bilayer of α-In2Se3-type In2S3 (fourfold side up) on α-In2Se3-type In2S3 (fourfold side down) with its upper layer shifted 1/6 of the cell's long diagonal from AbBcA AbCcA stacking, sites lettered from the bottom, anions in capitals, AbBcA BcAaB is at 1/3; r2SCAN+rVV10 (remark: not checked against measurements); energy relative to AbBcA BcAaB stacking: 54.57 meV per unit cell; interlayer spacing between the facing atomic planes: 3.323 Å
bilayer of α-In2Se3-type Ga2Se3 (fourfold side up) on α-In2Se3-type Ga2Se3 (fourfold side down) midway between AbBcA BcAaB and AbBcA CaBbC stacking, site letters run upward through the stack, cations lowercase and anions uppercase; r2SCAN+rVV10 (remark: not checked against measurements); energy relative to AbBcA BcAaB stacking: 20.10 meV per unit cell; interlayer spacing between the facing atomic planes: 3.356 Å